Relaxed structures from a DFT study of interstitial O near the interface of HfO2/SiO2 on Si0.5Ge0.5(001) strained to Si

They can include metastable forms and reference structures, such as a clean host or a free molecule. Learned potentials proposed many of the starting structures, and made any amorphous part.

A periodic cell (Ge40H4Hf33O130Si82), relaxed in r2SCAN:
289
Lattice="10.8885 0 0 0 10.8885 0 1.0953 -0.3708 38.3968" pbc="T T T"
O 2.848 2.767 0.01
O 8.312 8.14 0.056
Si 9.463 9.286 0.143
Si 4.038 3.877 0.165
Si 1.976 7.069 0.247
Si 4.039 9.453 0.222
Si 1.598 1.756 0.277
Si 7.213 6.982 0.35
Si 7.489 1.821 0.432
Si 9.123 3.63 0.434
Si 0.209 8.125 1.437
Si 2.837 0.107 1.491
Si 5.652 2.769 1.543
Ge 5.604 8.246 1.53
Si 8.483 0.06 1.575
Si 3.035 5.507 1.582
Ge 0.076 2.815 1.679
Si 8.316 5.425 1.676
Si 4.257 1.398 2.905
Si 9.768 6.806 2.93
Ge 1.545 9.534 2.883
Ge 7.017 9.62 2.943
Ge 1.556 4.216 2.978
Ge 4.325 6.862 3.032
Ge 9.756 1.338 3.112
Ge 6.936 4.109 3.064
Si 5.586 0.047 4.342
Si 2.92 2.763 4.298
Si 8.392 8.185 4.283
Ge 0.265 -0.03 4.449
Si 8.362 2.756 4.419
Si 0.175 5.512 4.405
Si 2.927 8.246 4.355
Ge 5.647 5.508 4.496
Ge 1.623 1.43 5.8
Ge 6.979 1.382 5.758
Ge 4.197 4.111 5.786
Si 9.729 4.119 5.789
Ge 1.574 6.868 5.755
Ge 7.085 6.897 5.822
Ge 9.676 9.52 5.776
Si 4.275 9.576 5.774
Si 2.957 0.045 7.196
Si 8.356 0.041 7.156
Ge 5.618 2.765 7.181
Si 11.067 2.752 7.178
Si 2.913 5.524 7.179
Si 8.407 5.47 7.201
Si 5.635 8.228 7.177
Ge 11.073 8.187 7.203
Si 9.701 1.375 8.545
Ge 4.273 1.414 8.634
Ge 1.574 4.133 8.554
Ge 7.004 4.134 8.603
Si 4.302 6.837 8.552
Ge 9.707 6.837 8.649
Ge 1.563 9.583 8.594
Ge 7.024 9.581 8.584
Si 2.982 8.204 9.925
Si 10.993 0.007 9.958
Ge 5.688 0.074 10.045
Si 8.343 2.692 9.951
Si 2.956 2.843 9.997
Si 5.608 5.489 9.99
Ge 11.116 5.468 10.033
Si 8.353 8.232 10.025
Ge 1.547 1.393 11.215
Ge 9.646 4.075 11.335
Ge 1.676 6.868 11.376
Ge 6.963 6.861 11.395
Ge 4.293 9.556 11.386
Si 9.671 9.567 11.445
Ge 7.046 1.421 11.54
Si 4.324 4.15 11.454
Si 2.921 0.121 12.633
Ge 11.039 2.665 12.666
Si 8.336 5.47 12.729
Si 11.13 8.207 12.692
Si 3.022 5.545 12.843
Si 5.651 2.822 12.923
Ge 5.627 8.224 12.913
Si 8.306 -0.06 12.969
Ge 1.595 4.056 13.967
Si 9.88 6.707 13.966
Ge 1.586 9.645 14.009
Si 4.232 1.364 14.142
Ge 9.713 1.353 14.221
Ge 7.013 4.265 14.345
Ge 4.225 6.931 14.44
Ge 6.881 9.571 14.552
O 9.108 7.592 15.117
Si 10.979 5.189 15.309
Si 2.634 2.522 15.355
Si 0.495 0.255 15.459
Si 8.711 3.043 15.497
Si 4.924 10.507 15.549
Si 3.157 8.822 15.567
Si 6.046 6.052 15.711
O 1.554 1.421 15.905
O 9.857 4.138 15.958
Si 7.772 7.801 16.004
H 0.771 5.917 16.403
O 3.079 3.345 16.689
O 8.173 2.261 16.826
H 5.2 0.109 16.93
O 11.065 10.362 16.861
O 2.301 8.704 17.001
O 5.359 5.642 17.147
O 8.369 7.899 17.546
Si 1.092 9.433 17.839
Si 2.618 3.43 18.241
Si 7.883 2.746 18.344
O 6.508 3.598 18.261
O 9.994 5.935 18.344
O 1.098 4.049 18.381
Si 5.383 4.736 18.474
O 10.927 8.364 18.453
Si 9.571 7.484 18.579
O 9.264 3.474 18.83
O 2.678 1.947 18.874
O 3.866 4.284 18.876
Si 10.521 4.525 18.976
O 1.799 10.315 19.006
O 7.477 1.511 19.283
O 5.971 5.611 19.7
Si 2.03 0.817 19.825
O 8.934 7.688 20.078
O 11.452 1.402 20.234
O 6.714 10.079 20.332
Si 7.557 0.571 20.587
O 10.744 4.762 20.552
O 9.155 0.299 20.787
O 2.916 0.602 21.159
Si 6.418 5.199 21.198
Si 10.409 1.086 21.402
O 7.865 4.543 21.443
Si 9.198 8.001 21.643
Hf 6.036 8.805 21.661
O 5.309 4.16 21.803
O 6.422 6.669 21.907
O 10.373 8.977 21.94
O 7.083 1.242 21.971
O 3.276 5.769 22.005
Hf 9.754 4.497 22.177
O 4.183 8.235 22.223
O 10.045 2.451 22.271
O 2.863 3.157 22.487
Si 3.903 4.375 22.537
O 9.356 6.601 22.504
O 1.579 7.722 22.474
O 7.869 8.593 22.472
O 11.084 0.311 22.66
Si 3.038 7.199 22.71
O 5.419 10.282 22.908
Hf 3.151 1.05 23.078
O 11.318 4.836 23.494
Hf 0.722 9.255 23.46
O 2.615 9.978 23.605
Hf 7.592 6.648 23.732
Hf 6.594 0.861 23.861
O 4.902 1.95 23.905
O 1.62 1.826 24.073
O 3.852 4.601 24.194
O 6.483 5.006 24.173
Hf 10.457 1.552 24.304
O 8.878 4.87 24.324
O 8.428 1.977 24.353
O 3.36 7.217 24.384
O 5.889 7.621 24.422
Hf 1.861 3.838 24.523
Hf 4.457 9.211 24.472
O 11.491 7.844 24.991
Hf 10.447 6.053 25.08
O 10.664 10.609 25.066
O 8.758 7.476 25.16
O 6.242 10.159 25.223
Hf 5.049 5.922 25.337
O 3.735 0.329 25.408
Hf 7.519 3.607 25.361
O 11.021 3.078 25.6
O 1.395 5.491 25.813
O 6.586 1.68 25.873
Hf 4.549 2.196 26.045
O 2.732 3.021 26.246
O 5.598 4.011 26.283
Hf 2.172 7.327 26.353
O 3.73 8.778 26.372
O 6.724 6.27 26.664
O 3.771 6.031 26.854
O 8.623 9.784 26.867
O 9.82 6.008 26.961
Hf 6.838 -0.236 27.089
Hf 8.316 7.597 27.145
Hf 10.543 10.429 27.128
O 1.475 0.782 27.189
O 1.296 9.126 27.211
Hf 3.039 10.48 27.25
O 8.013 3.76 27.251
O 9.943 1.461 27.367
Hf 0.96 2.722 27.503
O 4.705 0.908 27.692
O 6.512 8.826 27.892
Hf 6.528 4.921 28.239
O 1.962 6.914 28.414
O 9.985 7.956 28.375
O 7.282 1.142 28.522
O 10.408 3.917 28.543
Hf 8.896 2.498 28.716
O 2.258 3.804 28.662
O 4.92 3.688 28.816
Hf 3.399 5.483 28.84
O 8.043 6.175 28.895
Hf 9.977 5.858 29.096
O 5.244 6.402 29.185
O 2.788 9.726 29.211
O 10.641 10.345 29.21
Hf 0.851 8.518 29.32
Hf 5.615 1.89 29.54
O 0.946 1.875 29.684
O 7.319 3.473 29.742
Hf 5.785 8.34 29.727
O 5.429 10.492 29.995
O 3.748 1.514 30.235
Hf 2.379 2.978 30.538
O 11.091 6.94 30.456
O 9.297 1.885 30.611
O 2.923 5.123 30.724
O 7.403 8.213 30.702
Hf 10.92 0.497 30.923
Hf 3.628 10.371 30.859
O 9.557 4.671 31.073
O 4.424 8.477 31.225
O 0.932 9.368 31.227
O 5.87 2.51 31.575
Hf 7.948 3.248 31.733
O 1.966 0.862 31.938
O 1.075 3.693 31.988
Si 10.596 4.507 32.291
Si 7.73 8.409 32.272
O 3.521 3.386 32.408
O 7.093 4.934 32.409
O 9.19 7.846 32.54
Hf 11.182 7.872 32.48
O 9.9 0.1 32.614
O 2.411 7.218 32.597
O 7.481 9.957 32.645
Si 4.851 2.607 32.85
Hf 2.531 5.19 32.798
O 7.822 1.71 32.964
O 11.252 5.816 32.961
O 3.232 9.843 33.033
O 6.518 7.596 33.086
O 4.281 1.122 33.22
Si 8.426 0.251 33.256
Si 2.768 0.481 33.326
O 4.743 5.949 33.278
Hf 4.075 7.957 33.292
O 9.776 3.584 33.385
Si 6.393 5.943 33.424
O 5.459 3.328 34.181
O 11.216 8.728 34.269
O 1.943 0.783 34.644
O 2.456 5.204 34.76
O 7.205 5.847 34.837
O 8.278 0.07 34.879
Si 9.998 3.438 35.048
O 3.437 7.622 35.151
O 11.523 2.885 35.392
O 8.8 2.518 35.584
O 9.664 4.923 35.578
O 9.28 7.476 35.577
O 3.502 2.551 35.657
Si 5.13 2.809 35.709
Si 10.777 8.148 35.701
O 6.208 1.575 35.845
Si 1.974 1.963 35.766
Si 8.513 6.064 35.791
Si 2.462 6.46 35.776
Si 7.821 1.249 35.885
O 11.843 6.988 36.067
O 10.837 9.231 36.944
O 5.466 3.81 36.955
O 1.887 1.265 37.226
O 2.891 5.891 37.24
O 7.909 5.971 37.296
O 8.155 0.788 37.387
H 5.738 9.631 37.375
H 10.7 3.673 37.499
O 4.015 7.961 38.204

A periodic cell (Ge80H8Hf66O261Si164), relaxed in HSE06:
579
Lattice="10.8885 10.8885 0 -10.8885 10.8885 0 1.0953 -0.3708 38.3968" pbc="T T T"
O -8.028 13.612 0.017
O 2.859 13.613 0.018
O -2.558 8.103 0.069
Si -1.419 9.256 0.146
O -2.558 18.99 0.069
Si -1.419 20.143 0.148
Si 1.98 7.045 0.241
Si -6.846 9.426 0.232
Si 4.045 9.426 0.23
Si -6.851 14.73 0.169
Si 4.038 14.73 0.169
Si 1.978 17.932 0.243
Si 1.608 1.718 0.275
Si 1.608 12.606 0.276
Si -1.77 3.597 0.446
Si -3.664 6.954 0.352
Si -3.405 12.679 0.442
Si 7.484 12.678 0.44
Si -1.771 14.488 0.449
Si -3.665 17.841 0.353
Si 0.217 8.095 1.437
Si 0.215 18.984 1.443
Ge -5.277 8.215 1.531
Ge 5.611 8.215 1.531
Si -8.046 10.966 1.502
Si 2.844 10.965 1.5
Si 3.025 5.471 1.575
Si -2.411 10.913 1.574
Si 8.477 10.912 1.574
Si -5.238 13.627 1.552
Si 5.652 13.625 1.551
Si 3.025 16.359 1.576
Ge 0.078 2.784 1.673
Si -2.569 5.394 1.684
Ge 0.078 13.672 1.673
Si -2.571 16.283 1.689
Si -1.11 6.775 2.924
Ge -9.342 9.504 2.885
Ge 1.548 9.502 2.881
Ge -3.87 9.586 2.948
Ge 7.019 9.585 2.948
Si -6.628 12.257 2.909
Si 4.262 12.253 2.908
Si -1.116 17.665 2.932
Ge 1.554 4.182 2.977
Ge -6.569 6.829 3.02
Ge 4.319 6.829 3.02
Ge 1.553 15.07 2.979
Ge -1.132 1.305 3.103
Ge -3.954 4.078 3.064
Ge -1.134 12.195 3.104
Ge -3.958 14.969 3.068
Si -2.485 8.151 4.285
Si -5.3 10.907 4.342
Si 5.588 10.902 4.344
Si -7.966 13.62 4.304
Si 2.924 13.615 4.301
Si -2.494 19.04 4.295
Si -2.525 2.723 4.415
Si 0.173 5.478 4.404
Si -7.961 8.213 4.356
Si 2.926 8.211 4.356
Ge -10.624 10.828 4.447
Ge 0.265 10.824 4.442
Si -2.527 13.613 4.416
Si 0.172 16.367 4.407
Ge -5.25 5.477 4.488
Ge 5.634 5.478 4.492
Si -1.16 4.086 5.781
Ge 4.193 4.086 5.796
Ge 1.576 6.83 5.753
Ge -3.802 6.856 5.809
Ge 7.07 6.86 5.823
Si -6.609 9.545 5.765
Ge -1.205 9.493 5.78
Si 4.277 9.541 5.768
Ge 9.683 9.494 5.784
Ge -3.905 12.236 5.759
Ge 6.987 12.23 5.756
Ge -9.268 12.284 5.801
Ge 1.621 12.276 5.796
Si -1.164 14.976 5.784
Ge 4.199 14.968 5.787
Ge 1.578 17.72 5.752
Si 0.176 2.726 7.177
Si -2.482 5.431 7.195
Si 2.905 5.493 7.197
Si -5.245 8.194 7.159
Ge 0.191 8.151 7.205
Si 5.618 8.19 7.184
Si -7.926 10.899 7.191
Si -2.527 10.902 7.165
Si 2.96 10.891 7.192
Si 8.362 10.901 7.17
Ge -5.265 13.624 7.182
Si 0.175 13.606 7.167
Ge 5.624 13.614 7.176
Si -2.488 16.325 7.197
Si 2.914 16.377 7.183
Ge 0.195 19.043 7.206
Si -6.57 6.805 8.533
Ge 1.567 14.978 8.545
Si -1.182 1.359 8.554
Ge -3.877 4.09 8.597
Ge 1.559 4.102 8.567
Ge -1.186 6.8 8.641
Si 4.277 6.814 8.575
Ge -3.86 9.535 8.573
Ge 1.572 9.545 8.598
Ge 7.026 9.531 8.575
Ge -9.312 9.552 8.597
Si -1.187 12.248 8.55
Ge -6.615 12.27 8.629
Ge 4.276 12.261 8.626
Ge -3.888 14.999 8.607
Ge -1.183 17.69 8.639
Si -7.87 8.175 9.913
Si 0.112 10.865 9.944
Si 2.95 2.807 9.994
Si 5.598 5.464 9.995
Si -2.531 8.193 10.026
Si 2.953 8.167 9.977
Si 8.362 8.197 10.025
Ge -5.194 10.918 10.027
Ge 5.686 10.903 10.033
Si 11.008 10.875 9.956
Si -2.529 13.584 9.964
Si 8.356 13.567 9.975
Si 2.95 13.688 9.983
Ge 0.216 16.311 10.024
Si 5.612 16.336 9.972
Ge 0.2 5.433 10.051
Ge 1.557 1.363 11.231
Ge 1.544 12.247 11.21
Ge 1.696 17.708 11.319
Ge -1.258 4.068 11.399
Si 4.303 4.121 11.443
Ge -3.915 6.802 11.378
Ge 1.597 6.847 11.427
Ge 6.968 6.828 11.388
Ge -6.569 9.518 11.396
Si -1.207 9.543 11.427
Ge 4.302 9.517 11.411
Si 9.695 9.536 11.429
Ge -1.246 14.964 11.391
Si 4.322 14.993 11.422
Ge 7.055 12.247 11.506
Ge -3.839 12.283 11.496
Si -7.951 10.971 12.639
Si 2.912 10.977 12.636
Si 0.288 19.051 12.64
Ge 0.162 2.635 12.689
Ge 0.159 13.51 12.68
Si -2.586 5.465 12.807
Si 2.981 5.508 12.828
Si 0.156 8.186 12.786
Si -2.577 16.369 12.79
Si 3.011 16.387 12.799
Ge -5.216 8.165 12.903
Ge 5.665 8.185 12.928
Si -2.55 10.828 12.911
Si 8.344 10.809 12.947
Si -5.255 13.646 12.871
Si 5.634 13.626 12.86
Ge 1.55 4.067 14.006
Ge -9.274 9.587 14.002
Ge 1.598 9.604 14.021
Ge 1.599 14.918 13.96
Si -0.975 17.626 13.97
Si -1.199 6.82 14.15
Si -6.631 12.206 14.14
Si 4.223 12.225 14.131
Ge -1.143 12.172 14.243
Ge 9.75 12.181 14.246
Ge -3.911 15.032 14.297
Ge 6.964 15.01 14.293
Ge 4.205 6.888 14.388
Ge 4.204 17.771 14.379
Ge -3.862 9.512 14.47
Ge 6.938 9.584 14.522
O -1.514 18.704 15.095
Si 0.003 5.219 15.332
Si 0.071 16.047 15.286
Si 2.642 2.499 15.357
Si 2.638 13.395 15.367
Si 0.546 0.181 15.479
Si -2.192 2.984 15.484
Si -7.649 8.791 15.526
Si 3.238 8.799 15.52
Si -5.842 10.438 15.503
Si 4.977 10.491 15.508
Si 0.545 11.083 15.505
Si -2.182 13.875 15.474
Si -5.036 5.766 15.645
Si 5.867 5.792 15.656
Si -2.628 7.825 15.765
O 1.587 1.371 15.883
O -1.082 4.114 15.932
O 1.567 12.286 15.906
O -1.054 14.993 15.903
Si 8.083 8.06 16.022
O -3.824 6.767 16.076
O 7.106 6.772 16.055
H 0.748 5.867 16.431
H 0.756 16.745 16.395
O 3.082 3.295 16.705
O 3.05 14.213 16.71
O -2.725 13.132 16.819
O 8.144 13.124 16.823
O 0.316 10.281 16.914
H -5.586 10.916 16.892
H 5.225 10.966 16.9
O 0.3 21.178 16.896
O 2.484 8.688 16.999
O 2.453 19.57 16.993
O 5.162 5.437 17.076
O 5.158 16.272 17.061
O -1.936 8.062 17.243
O 8.669 8.2 17.542
Si 1.293 9.387 17.87
Si 1.255 20.274 17.859
Si 2.604 3.376 18.249
O -0.818 5.919 18.329
Si -3.014 13.633 18.327
Si 7.872 13.607 18.34
Si 2.574 14.3 18.255
O -4.413 14.44 18.258
O 6.467 14.407 18.298
O -0.885 16.866 18.32
O 1.085 3.981 18.367
O 1.065 14.936 18.374
Si 5.324 4.659 18.471
Si -1.073 7.506 18.511
O 0.353 8.263 18.549
Si 5.319 15.527 18.472
O 0.273 19.185 18.536
Si -1.162 18.442 18.598
O -1.648 3.484 18.797
O -1.656 14.411 18.788
O 3.828 4.213 18.936
O -8.207 12.785 18.869
O 2.635 12.822 18.878
O 3.815 15.111 18.943
Si -0.362 4.491 18.961
O -8.935 10.264 19.025
O 1.983 10.28 19.026
Si -0.393 15.444 18.953
O -3.378 12.401 19.281
O 7.525 12.361 19.282
O -4.947 5.578 19.634
O 5.943 5.579 19.65
Si -8.812 11.66 19.838
Si 2.066 11.677 19.845
O -1.855 7.759 19.939
O -1.854 18.619 20.07
O 0.583 1.298 20.216
O 0.56 12.165 20.22
O -4.212 10.098 20.298
O 6.716 10.064 20.322
O -0.143 4.71 20.534
O -0.177 15.661 20.529
Si 7.575 11.43 20.587
Si -3.345 11.456 20.576
O 9.166 11.145 20.805
O -1.758 11.154 20.797
Si -4.489 5.196 21.141
O -7.935 11.499 21.179
O 2.943 11.518 21.184
Si -4.486 16.087 21.157
Si -0.461 1.046 21.395
O -3.047 4.541 21.411
Si -0.492 11.931 21.393
O -3.041 15.441 21.427
Si -1.669 7.997 21.538
Hf -4.87 8.809 21.619
Hf 6.03 8.798 21.649
Si -1.672 18.887 21.647
O -4.49 6.669 21.837
O -5.588 15.058 21.786
O 5.293 15.063 21.776
O 6.407 6.668 21.86
O -0.502 8.949 21.928
O 3.276 5.777 22.006
O -3.819 12.129 21.956
O 7.095 12.105 21.964
O 3.263 16.668 22.005
O -0.528 19.868 22.017
Hf -1.152 4.477 22.15
O -0.832 2.425 22.239
O -6.711 8.243 22.199
O 4.181 8.241 22.223
O -0.836 13.32 22.231
Hf -1.149 15.369 22.158
O -1.552 6.583 22.383
O -3.012 8.569 22.355
O 7.863 8.565 22.446
O 2.866 3.169 22.5
Si 3.905 4.385 22.533
O 1.584 7.721 22.48
O 2.868 14.059 22.511
Si 3.902 15.28 22.532
O -1.534 17.474 22.483
O 1.581 18.624 22.486
O 0.223 0.308 22.666
Si 3.041 7.205 22.709
O 0.162 11.178 22.67
Si 3.039 18.101 22.702
O -5.438 10.264 22.906
O 5.432 10.273 22.911
Hf -7.737 11.948 23.092
Hf 3.157 11.943 23.101
O 0.41 4.821 23.478
Hf 0.718 9.249 23.454
O 0.409 15.702 23.483
Hf 0.74 20.152 23.489
O -8.249 9.983 23.611
O 2.614 9.979 23.606
Hf -3.287 6.649 23.651
Hf -3.299 17.527 23.699
Hf -4.29 11.752 23.85
Hf 6.602 11.747 23.855
O -5.986 12.831 23.903
O 4.913 12.836 23.905
O 1.605 12.719 24.049
O 1.617 1.84 24.068
O 3.856 4.613 24.187
O -4.394 5.024 24.156
O 3.86 15.51 24.184
O -4.406 15.897 24.17
Hf -0.424 1.563 24.285
O -2.012 4.879 24.27
Hf -0.431 12.444 24.288
O -2.463 12.875 24.335
O 8.431 12.883 24.335
O -2.017 15.755 24.303
O 3.365 7.226 24.381
O -4.982 7.622 24.377
O 5.891 7.615 24.402
O 3.375 18.122 24.374
Hf 1.863 3.849 24.514
Hf -6.414 9.212 24.463
Hf 4.461 9.21 24.463
Hf 1.866 14.73 24.51
O 0.594 7.843 24.988
O 0.601 18.733 25.002
Hf -0.444 6.047 25.058
O -2.137 7.452 25.109
O -0.223 10.623 25.067
O 10.67 10.629 25.067
Hf -0.443 16.936 25.062
O -2.138 18.341 25.138
O -4.641 10.169 25.223
O 6.244 10.166 25.224
Hf 5.056 5.923 25.335
Hf 7.523 14.508 25.343
Hf 5.067 16.821 25.321
O -7.15 11.227 25.415
O 3.736 11.226 25.4
Hf -3.371 14.501 25.356
O 0.135 3.081 25.593
O 0.142 13.962 25.593
O 1.393 5.499 25.789
O 1.399 16.386 25.784
O -4.299 12.577 25.855
O 6.598 12.576 25.856
Hf -6.336 13.083 26.041
Hf 4.562 13.087 26.038
O 2.734 3.024 26.23
O 2.738 13.903 26.222
Hf 2.173 7.33 26.344
O -5.287 14.904 26.279
O 5.609 14.907 26.259
Hf 2.182 18.214 26.345
O -7.153 8.783 26.362
O 3.728 8.785 26.362
O -4.166 6.278 26.659
O 6.724 6.271 26.664
O 3.769 6.039 26.846
O 3.779 16.923 26.839
O -1.08 6.008 26.934
O -2.255 9.775 26.85
O 8.638 9.778 26.858
O -1.068 16.895 26.944
Hf -2.563 7.589 27.111
Hf 8.327 7.588 27.129
Hf -0.337 10.436 27.12
Hf 10.556 10.438 27.125
Hf -4.037 10.653 27.085
Hf 6.854 10.651 27.084
O 1.486 0.782 27.192
O -2.877 3.762 27.238
O 1.303 9.13 27.206
Hf 3.045 10.481 27.246
O 1.482 11.669 27.189
O -2.88 14.647 27.249
O 1.308 20.018 27.209
Hf -7.842 10.477 27.251
O -0.93 1.466 27.375
O -0.935 12.352 27.372
Hf 0.964 2.72 27.495
Hf 0.962 13.606 27.492
O -6.171 11.8 27.686
O 4.718 11.795 27.678
O -4.357 8.831 27.891
O 6.534 8.83 27.892
Hf -4.352 4.925 28.225
Hf -4.353 15.811 28.235
O 1.961 6.91 28.401
O -0.89 7.942 28.351
O 1.969 17.796 28.4
O -0.889 18.829 28.363
O -0.477 3.923 28.531
O -3.601 12.035 28.512
O 7.288 12.036 28.51
O -0.476 14.806 28.535
O 2.268 14.68 28.649
O 2.266 3.796 28.654
Hf -1.989 13.391 28.713
Hf 8.899 13.395 28.71
Hf 3.402 5.479 28.828
O -5.957 14.58 28.815
O 4.935 14.575 28.796
Hf 3.406 16.363 28.822
O -2.839 6.181 28.875
O -2.836 17.065 28.882
Hf -0.907 5.866 29.077
Hf -0.903 16.749 29.081
O -5.644 6.403 29.174
O 5.242 6.407 29.176
O -8.091 9.721 29.212
O 2.795 9.724 29.206
O -0.243 10.336 29.201
O 10.651 10.336 29.2
Hf 0.854 8.518 29.309
Hf 0.858 19.403 29.311
Hf -5.265 12.778 29.534
Hf 5.623 12.778 29.53
O 0.951 1.875 29.689
Hf -5.089 8.338 29.721
Hf 5.797 8.341 29.722
O 0.949 12.761 29.689
O -3.564 14.356 29.743
O 7.324 14.361 29.738
O -5.452 10.488 29.979
O 5.433 10.49 29.977
O -7.129 12.4 30.231
O 3.759 12.401 30.226
O 0.199 6.943 30.443
O 0.209 17.824 30.445
Hf 2.387 2.976 30.532
Hf 2.385 13.863 30.53
O -1.594 12.762 30.601
O 9.295 12.764 30.596
O 2.922 5.114 30.71
O -3.479 8.216 30.706
O 7.408 8.217 30.705
O 2.927 15.997 30.705
Hf -7.245 10.371 30.855
Hf 3.639 10.373 30.852
Hf 0.032 11.378 30.914
Hf 10.921 11.379 30.913
O -1.318 4.65 31.084
O -1.318 15.538 31.087
O -6.442 8.485 31.225
O 4.442 8.487 31.224
O 0.926 9.361 31.216
O 0.922 20.248 31.217
O -5.006 13.386 31.577
O 5.882 13.389 31.572
Hf -2.932 14.129 31.732
Hf 7.957 14.131 31.728
O 1.974 0.846 31.93
O 1.976 11.737 31.929
O 1.094 3.688 31.99
O 1.095 14.578 31.989
Si -0.275 4.494 32.295
Si -3.144 8.409 32.271
Si 7.745 8.409 32.27
Si -0.275 15.382 32.298
O 3.539 3.39 32.391
O -3.782 4.924 32.419
O 3.538 14.277 32.391
O -3.783 15.812 32.421
O -1.687 7.846 32.531
Hf 0.301 7.865 32.473
O -1.687 18.734 32.528
Hf 0.302 18.752 32.474
O 2.428 7.216 32.59
O 7.497 9.953 32.648
O -0.98 10.987 32.607
O 9.908 10.991 32.605
O 2.43 18.103 32.588
O -3.392 9.953 32.65
Hf 2.545 5.19 32.787
Si -6.031 13.489 32.844
Si 4.858 13.49 32.842
Hf 2.546 16.077 32.785
O 0.382 5.81 32.942
O 0.383 16.698 32.946
O -7.642 9.841 33.025
O 3.246 9.842 33.025
O -3.046 12.594 32.964
O 7.84 12.595 32.959
O -4.349 7.591 33.087
O 6.54 7.592 33.086
O -6.61 12.009 33.207
O 4.281 12.009 33.206
O 4.765 5.956 33.276
Hf -6.797 7.953 33.288
Hf 4.09 7.955 33.288
Si -2.447 11.136 33.255
Si 8.44 11.138 33.252
Si -8.116 11.361 33.318
Si 2.774 11.363 33.317
O 4.766 16.842 33.274
O -1.078 3.575 33.401
Si -4.476 5.942 33.426
Si 6.412 5.943 33.426
O -1.076 14.462 33.403
O -5.435 14.199 34.183
O 5.455 14.199 34.182
O 0.326 8.711 34.267
O 0.325 19.599 34.268
O 1.949 0.775 34.633
O 1.95 11.667 34.631
O 2.472 5.209 34.746
O 2.475 16.096 34.744
O -3.668 5.845 34.839
O -3.669 16.735 34.84
O -2.595 10.952 34.877
O 8.292 10.954 34.874
Si -0.869 3.423 35.061
O 3.453 7.621 35.144
Si -0.869 14.311 35.063
O 3.454 18.508 35.144
O 0.652 2.868 35.416
O 0.652 13.758 35.418
O -1.219 4.903 35.591
O -1.593 7.453 35.584
O -2.064 13.386 35.589
O 8.824 13.387 35.588
O -1.22 15.791 35.591
O -1.593 18.341 35.585
O 3.513 2.524 35.663
Si -0.1 8.132 35.701
O 3.513 13.413 35.663
Si -5.752 13.673 35.709
Si 5.137 13.674 35.708
Si -0.1 19.019 35.701
Si 1.986 1.937 35.771
Si -2.365 6.048 35.797
Si 2.48 6.459 35.765
O -4.663 12.451 35.833
O 6.226 12.452 35.833
Si 1.987 12.827 35.771
Si -2.365 16.936 35.797
Si 2.481 17.346 35.764
Si -3.053 12.126 35.884
Si 7.836 12.127 35.882
O 0.976 6.984 36.059
O 0.976 17.869 36.056
O -0.047 9.204 36.951
O -5.42 14.663 36.963
O 5.468 14.663 36.963
O -0.045 20.09 36.952
O 1.909 1.223 37.221
O 2.902 5.886 37.226
O 1.91 12.111 37.221
O 2.9 16.775 37.227
O -2.972 5.955 37.297
O -2.973 16.843 37.298
H -5.155 9.606 37.383
H 5.737 9.606 37.381
O -2.737 11.67 37.388
O 8.154 11.668 37.386
H -0.212 3.648 37.509
H -0.214 14.541 37.512
O -6.872 7.937 38.222
O 4.021 7.936 38.218
